Crystal	Symmetry	Case	Functional	Remark	Result
(010) GdSeO3Cl surface	Pnma, orthorhombic	7.0-Å-thick slab	hybrid DFT (HSE06)	-	maximum site-projected spin moment 6.920 μB
MgIn4Ga4	I4/mmm, tetragonal	neutral hydrogen at an interstitial site, pure-element reservoirs, 27-atom supercell	r²SCAN+SOC	doubtful: it includes the strain energy of another functional's geometry	E_f 1.24 eV
BaSrV4Mo2O16	C2/m, monoclinic	-	DFT-PBEsol	-	computed E_g 0.00 eV
(001) Ca4Sn2N surface	I41/amd, tetragonal	21.5-Å-thick slab	DFT-PBEsol	-	workfunction 3.68 eV
Cr9CoIr2	Immm, orthorhombic	-	rMS-RPBEl	-	computed E_g 0.00 eV
D03 Cu3Al	-	-	DFT (LDA)	-	D(E) averaged from about 0.4 eV below to about 0.4 eV above E_F 0.262 states/eV per atom
(001) Sr2Ag surface	Pnma, orthorhombic	11.1-Å-thick slab	DFT-PBEsol	-	surface energy σ 0.50 J m-2
HfSeTe	-	neutral Hf vacancy (next to 4 Se and 2 Te) in a sheet, 27-atom cell	HSE12s	doubtful	ionization energy 5.78 eV
In2HfO5	Cmcm	(001) surface, 5.4 Å film	HISS+SOC	-	ionization energy 6.84 eV
delafossite PdCoO2	-	bismuth atom occupying a cobalt lattice site, with 14.3% bismuth	hybrid DFT (HSE06)	-	D(E) averaged from about 0.4 eV below to about 0.4 eV above E_F 0.132 states/eV per atom
Cu3Al4	R-3m, rhombohedral	tin atom occupying an aluminum lattice site (next to 6 Al and 6 Cu), with 2.78% tin	vdW-DF-cx	-	D(E) averaged from about 0.4 eV below to about 0.4 eV above E_F 0.326 states/eV per atom
SrNi4SbAs2	P4/mmm, tetragonal	-	r²SCAN+rVV10	-	D(E) averaged from about 0.4 eV below to about 0.4 eV above E_F 0.733 states/eV per atom
(10-10) Sc2CoAl3 surface	P63/mmc, hexagonal	4.5-Å-thick slab	hybrid DFT (HSE06)	doubtful: it includes the strain energy of another functional's geometry	surface energy σ 1.55 J m-2
Nb3Ge2	P4/mbm	(100) surface, 13.6 Å film	optB88-vdW	doubtful: it includes the strain energy of another functional's geometry	surface energy σ 2.07 J m-2
Nb6WPt	I4/mmm, tetragonal	neutral vacant niobium site (14-fold site), simulation box of 32 atoms	r²SCAN+SOC	-	D(E) averaged from about 0.4 eV below to about 0.4 eV above E_F 0.850 states/eV per atom
Hf4SSe6Te	P3m1	As substituting for Se (site 6 of 6), 1 in 24	r²SCAN+D3(BJ)	-	D(E) averaged from about 0.4 eV below to about 0.4 eV above E_F 0.126 states/eV per atom
CdNiF4	Cmmm, orthorhombic	-	DFT-PBEsol	-	net magnetic moment μ 0.33 Bohr magnetons per atom
Nb5Si3	Fmmm	Ir substituting for Si (10-fold site), 1 in 12	hybrid DFT (HSE06)	doubtful	substitution energy E_sub 1.31 eV
SrPd3Au2	P6/mmm	neutral Sr interstitial, 36-atom cell, from the pure elements	DFT-PBEsol	-	E_f -0.17 eV
ZrTa5Mo6	C2/m, monoclinic	-	BEEF-vdW	-	D(E) averaged from about 0.4 eV below to about 0.4 eV above E_F 0.945 states/eV per atom
PtNiAuGa	P4mm, tetragonal	-	DFT (r2SCAN)	-	unit-cell edge length a 2.878 angstrom; lattice parameter c 6.851 angstrom; mass per unit volume 15.23 g/cm3; average nearest-neighbor distance 2.550 angstrom; mean interatomic distance between nickel and its 13 nearest neighbouring atoms 2.698 angstrom
MnNb2S6	C2/m, monoclinic	-	DFT (r2SCAN)	not the ground state; doubtful: it includes the strain energy of another functional's geometry	formation energy -1.04 eV/atom
Al5As4Bi	I-4	-	r²SCAN+rVV10	-	reciprocal of the direction-averaged inverse hole effective mass 0.248 m_0
Ge10Si5C	P1	-	GFN1-xTB (tight binding)	-	D(E) averaged from about 0.4 eV below to about 0.4 eV above E_F 0.098 states/eV per atom